* wet-etch step in which aqueous HF cleaves the Ge-H bond of SiGe (modeled as the cluster GeH(SiH$_{3}$)$_{2}$-H), extra explicit H2O: 3, etchant: 1 mol/L, pathway: direct, no adduct: ωB97M-V/C-PCM//B3LYP-D4 (remark: this method missed its lab check) Gibbs energy of the reactant complex relative to the separated reactants (25 °C) 39.7 kJ/mol, Gibbs energy of the transition state relative to the separated reactants (Ge-F forms, Ge-H breaks and 4 H transfers, 25 °C) 155.6 kJ/mol, Gibbs energy of the product complex relative to the separated reactants (25 °C) 21.7 kJ/mol
* the aqueous oxidation of the Si-Ge bond of Si(GeH3)(OH)2-GeH3 (a cluster model of SiGe) by HO2⁻, 3 further explicit waters, etchant at 1 mol/L, multistep oxidation: ωB97M-V/SMD//B3LYP-D4 (remark: this method missed its lab check) Gibbs energy of the reactant complex relative to the separated reactants (25 °C) -17.5 kJ/mol, Gibbs energy of the first transition state relative to the separated reactants (Si-O forms, 25 °C) 16.6 kJ/mol, Gibbs energy of the intermediate relative to the separated reactants (adduct, 25 °C) -6.3 kJ/mol, Gibbs energy of the second transition state relative to the separated reactants (Ge-O forms, Si-Ge breaks, O-O breaks and H transfer, 25 °C) 11.2 kJ/mol, Gibbs energy of the product complex relative to the separated reactants (25 °C) -475.7 kJ/mol
* the aqueous cleavage of the Si-C bond of Si(OH)3-C≡CH (a cluster model of a low-k film, as made or after a plasma) by water, 3 further explicit waters, in pure water, associative path: PBE0-D3(BJ)/SMD//B3LYP-D4 (remark: this method missed its lab check) Gibbs energy of the reactant complex relative to the separated reactants (25 °C) 5.7 kJ/mol, Gibbs energy of the first transition state relative to the separated reactants (Si-O forms and 2 H transfers, 25 °C) 76.4 kJ/mol, Gibbs energy of the intermediate relative to the separated reactants (adduct, 25 °C) 72.0 kJ/mol, Gibbs energy of the second transition state relative to the separated reactants (Si-C breaks and 2 H transfers, 25 °C) 102.4 kJ/mol, Gibbs energy of the product complex relative to the separated reactants (25 °C) -45.1 kJ/mol
* aqueous Ge-Si scission with OH⁻ as the etching species (Ge(GeH$_{3}$)$_{2}$(OH)-SiH$_{3}$ cluster for SiGe), 3 extra explicit H2O, [etchant] = 1 M, associative pathway: LC-ωPBE-D3(BJ)/SMD//B3LYP-D4 (remark: this method missed its lab check) Gibbs energy of the reactant complex relative to the separated reactants (25 °C) 14.9 kJ/mol, Gibbs energy of the first transition state relative to the separated reactants (Ge-O forms and H transfer, 25 °C) 35.6 kJ/mol, Gibbs energy of the first intermediate relative to the separated reactants (adduct, 25 °C) 36.5 kJ/mol, Gibbs energy of the second transition state relative to the separated reactants (Ge-Si breaks, 25 °C) 97.1 kJ/mol, Gibbs energy of the second intermediate relative to the separated reactants (with the bond broken and a new group on the center, 25 °C) 92.7 kJ/mol, Gibbs energy of the third transition state relative to the separated reactants (H transfer, 25 °C) 99.2 kJ/mol
* Si–O bond cleavage by aqueous F⁻ in the low-k organosilicate cluster model Si(CH$_{3}$)(OH)$_{2}$-OSi(OH)$_{3}$, 3 extra explicit H2O, [etchant] = 1 M, associative pathway: PBE0-D3(BJ)/SMD//B3LYP-D4 (remark: this method missed its lab check) Gibbs energy of the reactant complex relative to the separated reactants (25 °C) -4.1 kJ/mol, Gibbs energy of the first transition state relative to the separated reactants (Si-F forms, 25 °C) 49.9 kJ/mol, Gibbs energy of the intermediate relative to the separated reactants (adduct, 25 °C) 36.7 kJ/mol, Gibbs energy of the second transition state relative to the separated reactants (Si-O breaks, 25 °C) 63.8 kJ/mol, Gibbs energy of the product complex relative to the separated reactants (25 °C) 29.3 kJ/mol
* the aqueous cleavage of the Al-N bond of [Al(OH)3-NH2]⁻ (a cluster model of AlN in an alkali) by HF with H3O⁺, 3 further explicit waters, etchant at 1 mol/L, its parts already together, a path on which the metal first binds the new group: PBE0-D3(BJ)/SMD//B3LYP-D4 (remark: this method missed its lab check; includes the metal's uptake of water; the metal may hold too few waters) Gibbs energy of the reactant complex relative to the separated reactants (25 °C) -128.6 kJ/mol, Gibbs energy of the first transition state relative to the separated reactants (Al-F forms and 3 H transfers, 25 °C) -108.9 kJ/mol, Gibbs energy of the intermediate relative to the separated reactants (with the bond whole and a new group other than water on the metal, 25 °C) -168.0 kJ/mol, Gibbs energy of the second transition state relative to the separated reactants (Al-N breaks, 25 °C) -143.1 kJ/mol, Gibbs energy of the product complex relative to the separated reactants (25 °C) -185.5 kJ/mol
* aqueous cleavage of the Si-N bond of SiH3-NHSiH3 (a cluster model of hydrogen-rich nitride or polysilazane) by F⁻, 3 extra explicit H2O, [etchant] = 1 M, associative pathway: ωB97M-V/SMD//B3LYP-D4 (remark: this method missed its lab check) Gibbs energy of the reactant complex relative to the separated reactants (25 °C) 22.8 kJ/mol, Gibbs energy of the first transition state relative to the separated reactants (Si-F forms, 25 °C) 40.2 kJ/mol, Gibbs energy of the first intermediate relative to the separated reactants (adduct, 25 °C) 37.4 kJ/mol, Gibbs energy of the second transition state relative to the separated reactants (H transfer, 25 °C) 64.9 kJ/mol, Gibbs energy of the second intermediate relative to the separated reactants (adduct, 25 °C) 53.2 kJ/mol, Gibbs energy of the product complex relative to the separated reactants (25 °C) 11.9 kJ/mol
* the aqueous oxidation of the Ge-H bond of GeH(GeH3)2-H (a cluster model of germanium) by H2O2, 4 further explicit waters, etchant at 1 mol/L, one-step oxidation: PBE0-D3(BJ)/SMD//B3LYP-D4 (remark: this method missed its lab check) Gibbs energy of the reactant complex relative to the separated reactants (25 °C) 24.4 kJ/mol, Gibbs energy of the transition state relative to the separated reactants (Ge-O forms, H-O forms, Ge-H breaks, O-O breaks and 3 H transfers, 25 °C) 124.7 kJ/mol, Gibbs energy of the product complex relative to the separated reactants (25 °C) -336.2 kJ/mol
* the aqueous oxidation of the Si-Si bond of SiH2(OH)-SiH2PH2 (a cluster model of phosphorus-doped silicon) by H2O2, 3 further explicit waters, etchant at 1 mol/L, multistep oxidation: PBE0-D3(BJ)/SMD//B3LYP-D4 (remark: this method missed its lab check) Gibbs energy of the reactant complex relative to the separated reactants (25 °C) 21.0 kJ/mol, Gibbs energy of the first intermediate relative to the separated reactants (adduct, 25 °C) 73.6 kJ/mol, Gibbs energy of the second transition state relative to the separated reactants (2 H transfers, 25 °C) 79.5 kJ/mol, Gibbs energy of the second intermediate relative to the separated reactants (adduct, 25 °C) 46.0 kJ/mol, Gibbs energy of the third transition state relative to the separated reactants (Si-O forms, Si-Si breaks, O-O breaks and 3 H transfers, 25 °C) 79.3 kJ/mol, Gibbs energy of the product complex relative to the separated reactants (25 °C) -498.6 kJ/mol
* Si–O bond cleavage by aqueous F⁻ in the low-k organosilicate cluster model Si(CH$_{3}$)$_{3}$-OH, 3 extra explicit H2O, [etchant] = 1 M, associative pathway: ωB97M-V/C-PCM//B3LYP-D4 (remark: this method missed its lab check) Gibbs energy of the reactant complex relative to the separated reactants (25 °C) 27.4 kJ/mol, Gibbs energy of the first transition state relative to the separated reactants (Si-F forms, 25 °C) 86.7 kJ/mol, Gibbs energy of the intermediate relative to the separated reactants (adduct, 25 °C) 68.9 kJ/mol, Gibbs energy of the second transition state relative to the separated reactants (Si-O breaks, 25 °C) 94.9 kJ/mol, Gibbs energy of the product complex relative to the separated reactants (25 °C) 79.7 kJ/mol
* neutral hydrolysis of the Si–C bond of the SiC or SiCO model cluster Si(OH)$_{3}$-CH$_{2}$SiH$_{3}$ in water, 1 further explicit water, in pure water, direct path with no adduct: DLPNO-CCSD(T)/CBS//B3LYP-D4 plus ωB97M-V/SMD solvation (remark: this method missed its lab check) Gibbs energy of the reactant complex relative to the separated reactants (25 °C) 15.5 kJ/mol, Gibbs energy of the transition state relative to the separated reactants (Si-O forms, Si-C breaks and H transfer, 25 °C) 204.4 kJ/mol, Gibbs energy of the product complex relative to the separated reactants (25 °C) -59.7 kJ/mol
* aqueous cleavage of the As-O bond of As(OH)2-OAs(OH)2 (a cluster model of the native oxide of a III-V compound of As) by F⁻, 3 extra explicit H2O, [etchant] = 1 M, associative pathway: PBE0-D3(BJ)/SMD//B3LYP-D4 (remark: this method missed its lab check) Gibbs energy of the reactant complex relative to the separated reactants (25 °C) 9.5 kJ/mol, Gibbs energy of the intermediate relative to the separated reactants (adduct, 25 °C) 54.9 kJ/mol, Gibbs energy of the second transition state relative to the separated reactants (As-O breaks, 25 °C) 62.0 kJ/mol, Gibbs energy of the product complex relative to the separated reactants (25 °C) 29.8 kJ/mol
* the aqueous cleavage of the Si-F bond of Si(OSiH3)3-F (a cluster model of fluorinated SiO2) by water (helped by H3PO4), 3 further explicit waters, etchant at 1 mol/L, associative path: PBE0-D3(BJ)/SMD//B3LYP-D4 (remark: this method missed its lab check) Gibbs energy of the reactant complex relative to the separated reactants (25 °C) 32.6 kJ/mol, Gibbs energy of the first transition state relative to the separated reactants (Si-O forms, 25 °C) 57.4 kJ/mol, Gibbs energy of the first intermediate relative to the separated reactants (adduct, 25 °C) 52.1 kJ/mol, Gibbs energy of the third transition state relative to the separated reactants (Si-F breaks and H transfer, 25 °C) 71.7 kJ/mol, Gibbs energy of the product complex relative to the separated reactants (25 °C) 30.9 kJ/mol
* B(OH)F-OSi(OH)$_{3}$ + HF$_{2}$⁻ reaction in water (B–O cleavage, borosilicate glass cluster model), 3 extra explicit H2O, [etchant] = 1 M, associative pathway: ωB97M-V/C-PCM//B3LYP-D4 (remark: this method missed its lab check) Gibbs energy of the reactant complex relative to the separated reactants (25 °C) 11.1 kJ/mol, Gibbs energy of the first transition state relative to the separated reactants (B-F forms, 25 °C) 31.8 kJ/mol, Gibbs energy of the intermediate relative to the separated reactants (adduct, 25 °C) -24.2 kJ/mol, Gibbs energy of the second transition state relative to the separated reactants (B-O breaks and 2 H transfers, 25 °C) 29.3 kJ/mol, Gibbs energy of the product complex relative to the separated reactants (25 °C) -44.3 kJ/mol
* the aqueous cleavage of the Ge-Si bond of Ge(SiH3)(OH)2-SiH3 (a cluster model of SiGe) by F⁻, 3 further explicit waters, etchant at 1 mol/L, associative path: PBE0-D3(BJ)/SMD//B3LYP-D4 (remark: this method missed its lab check) Gibbs energy of the reactant complex relative to the separated reactants (25 °C) 22.1 kJ/mol, Gibbs energy of the first transition state relative to the separated reactants (Ge-F forms, 25 °C) 47.9 kJ/mol, Gibbs energy of the first intermediate relative to the separated reactants (adduct, 25 °C) 42.7 kJ/mol, Gibbs energy of the second transition state relative to the separated reactants (Ge-Si breaks, 25 °C) 122.4 kJ/mol, Gibbs energy of the second intermediate relative to the separated reactants (with the bond broken and a new group on the center, 25 °C) 118.7 kJ/mol, Gibbs energy of the third transition state relative to the separated reactants (H transfer, 25 °C) 121.3 kJ/mol
* the aqueous cleavage of the Si-N bond of Si(NH2)2F-NHSiH3 (a cluster model of silicon nitride) by F⁻, 2 further explicit waters, etchant at 1 mol/L, associative path: DLPNO-CCSD(T)/CBS//B3LYP-D4 plus ωB97M-V/SMD solvation (remark: this method missed its lab check) Gibbs energy of the reactant complex relative to the separated reactants (25 °C) 26.0 kJ/mol, Gibbs energy of the first transition state relative to the separated reactants (Si-O forms and H transfer, 25 °C) 78.5 kJ/mol, Gibbs energy of the first intermediate relative to the separated reactants (adduct, 25 °C) 40.3 kJ/mol, Gibbs energy of the second transition state relative to the separated reactants (2 H transfers, 25 °C) 54.3 kJ/mol, Gibbs energy of the second intermediate relative to the separated reactants (adduct, 25 °C) -8.4 kJ/mol, Gibbs energy of the third transition state relative to the separated reactants (Si-F forms, 25 °C) 61.0 kJ/mol